compound & symmetry & case & functional & remark & result \\
\hline
amorphous 1:3:6 indium-gallium-zinc oxide & - & H atom (of a hydroxyl; nearest O at 1.005 and 1.71 Å; its O has Ga at 1.92 Å (which has 4 O), Zn at 2.05 Å (4 O), Zn at 2.16 Å (4 O)) at an O vacancy holding two H (charge +2; as one H on metal and a hydroxyl; the missing O was bonded to 4 Zn; nearest metals Zn at 1.8 Å, Zn at 2.1 Å, Zn at 2.7 Å, Zn at 2.9 Å and Ga at 3.5 Å) & HSE06 on r2SCAN geometries & such values missed their lab check, which had only other elements; a learned potential made the glass & ²H quadrupole coupling C_Q (eQV_zz/h) 0.183 MHz; electric-field-gradient (EFG) asymmetry η 0.01 \\
ordered Hf₀.₅Zr₀.₅O₂ & Pc, no. 7 & Y dopant on a Hf site next to an Y dopant on a Zr site, polar orthorhombic phase, Hf and Zr in alternate (001) planes, charge -1, spin 1/2, about C1 symmetry, nucleus: Y with 7 O at 2.20 to 2.34 Å, part of the defect, 3.9 Å from the atom with the most spin & DD-PBE0 on HSE06 geometries & this charge is never the stable one; the isotropic part lacks core polarization & isotropic hyperfine constant a of yttrium-89 0.56 MHz; anisotropic ⁸⁹Y hyperfine parameter b (A∥ = a + 2b) -0.04 MHz \\
hydroxylated β-Ga2O3(010), with 5.8 terminal OH and 5.8 bridging OH per nm² & - & C atom (in C9H21O3Ti; bonded to H, O and 2 C; C-O 1.44 Å, C-C 1.51 to 1.52 Å; one of 2 alike) of the adsorbed product of the step O-H* + Ti(OiPr)4 → O-Ti(OiPr)3* + iPrOH, coverage 0.73 per nm² & PBEsol ΔSCF on r2SCAN+rVV10 geometries & its lab check passed, but had no case like this; the product may have lower forms & binding energy Eb of the carbon 1s level with respect to the vacuum level of the surface without adsorbates (calibrated to one measured line) 291.17 eV \\
Co (cobalt) & Fm3̄m, no. 225 & pair of substitutional titanium atoms on the Co sublattice, 108-site supercell, 4.98 Å apart, on lattice sites 4.97 Å apart, sharing 1 host neighbour, parallel moments & r2SCAN & - & change in relaxation volume upon pair formation -0.2 Å^3; maximum host-atom displacement 0.06 Å; q_Bader(Ti) 1.32 e; d_min(Ti-Co) 2.49 Å; distance of the titanium atom from its nominal lattice position 0.01 Å \\
TiN (titanium nitride) & Fm3̄m, no. 225 & ordered substitutional alloy with Si occupying 1/8 of the Ti sites, neutral Ti7SiN8 cell of symmetry Fm-3m, in tension along [100], other stresses relaxed & PBEsol & not checked against measurements; earlier instabilities weren't tested; the pure host has one before its peak & ideal tensile strength σ_ideal at the first Cauchy stress maximum 33.4 GPa; engineering tensile strain at peak stress 11.2 %; ideal tensile strength change (σ_alloy − σ_host)/σ_host -6.0 % \\
amorphous 10:1:1 indium-gallium-zinc oxide & - & O atom (bonded to 3 In; 3.52 Å from the defect) at an O vacancy holding one H (charge -1; as H on metal; the missing O was bonded to 4 In; nearest metals In at 2.0 Å, In at 2.5 Å, In at 2.5 Å, Ga at 2.7 Å and In at 3.2 Å) & r2SCAN & not checked against measurements; a learned potential made the glass; it may ionize in a larger cell; metals trap two of the electrons, and in HSE06 such forms are almost never as stable as charge +1; includes a lasting rearrangement of the glass; without the cell's charged background, about 0.2 eV higher per unit of positive charge; with the core hole its sign may differ & O 1s binding energy shift in the initial-state approximation, relative to the O mean in the pristine film -0.18 eV; O 1s binding energy shift in the initial-state approximation, relative to the same atom without the defect 0.00 eV \\
amorphous Ga-Zn-O with Ga:Zn = 1:1 & - & O atom (neighbours Zn at 1.90 Å (which has 4 O), Zn at 1.91 Å (4 O), Zn at 1.93 Å (4 O)), defect-free, quenched sample 6, 1 eV broadening, energy scale calibrated to ZnO's measured peak & r2SCAN with a full core hole & such values missed their lab check; a learned potential made the glass & energy of the 5th of 5 peaks in the oxygen K-edge X-ray absorption spectrum 546.1 eV \\
the reaction MoCl5* → MoCl4* + Cl* on Mo(321) precovered with 7.2 CH3 per nm² & - & 1.11 nm² cell & rev-vdW-DF2 & the layer rearranges into a higher form than its reference, and a lower one may exist; the search may have missed a lower arrangement of the layer & transition-state Mo–Cl bond length for the bond being broken 3.00 Å; magnitude of the TS imaginary frequency with the slab atoms held fixed 65 cm^-1; net charge on the adsorbate at the saddle point (Bader partitioning) -1.86 e; E_ZPE(TS) − E_ZPE(IS) -0.01 eV \\
amorphous 1:3:2 indium-gallium-zinc oxide & - & O atom (bonded to 1 Ga and 3 Zn; 2.91 Å from the defect) at an O vacancy holding two H (charge 0; as two H on metals; the missing O was bonded to 1 Ga and 3 Zn; nearest metals Zn at 1.7 Å, Zn at 2.0 Å, Ga at 2.3 Å, Zn at 2.9 Å and Ga at 3.2 Å) & LAK on r2SCAN geometries & such values missed their lab check; a learned potential made the glass; the sign means little, as η is near 1 & nuclear quadrupole coupling constant C_Q of ¹⁷O -2.67 MHz \\
fragmentation SiCl₂SiCl₃(a) → SiCl₃(a) + SiCl₂(a) on (210)-oriented HfSi with silicon termination (axis convention b < c < a) & - & - & rev-vdW-DF2 & the saddle is mainly another motion than the bond's breaking; further bonds break past the saddle & stretched Si–Si distance of the dissociating bond in the transition state 3.17 Å; magnitude of the TS imaginary frequency with the slab atoms held fixed 38 cm^-1; net charge on the adsorbate at the saddle point (Bader partitioning) -1.28 e; E_ZPE(TS) − E_ZPE(IS) -0.05 eV \\
H at an interstitial site in amorphous In-Ti oxide (In:Ti = 5:1 at. ratio) & - & 155-atom sample no. 5 & r2SCAN + transition-state theory & a learned potential made the glass; the activation energy is too high, to judge by measurements on In-Ga-Zn oxides & Ea from an Arrhenius fit of the defect diffusivity over 100–400 °C, charge state +1 1.32 eV; base-10 logarithm of the diffusivity prefactor D0 in cm²/s in the +1 charge state, 100–400 °C -0.7 \\
gaseous AlH2(NMe2) & - & name: (dimethylamido)dihydridoaluminium & G0W0@ωB97X-D3(BJ)//ωB97X-D3(BJ) & not checked against measurements & binding energy of occupied level 2, counted from the highest, with levels of like energy grouped 11.2 eV; binding energy of occupied level 3, counted from the highest, with levels of like energy grouped 11.8 eV; binding energy of occupied level 4, counted from the highest, with levels of like energy grouped 13.2 eV; binding energy of occupied level 5, counted from the highest, with levels of like energy grouped 13.8 eV; binding energy of occupied level 6, counted from the highest, with levels of like energy grouped 14.0 eV; binding energy of occupied level 7, counted from the highest, with levels of like energy grouped 15.3 eV \\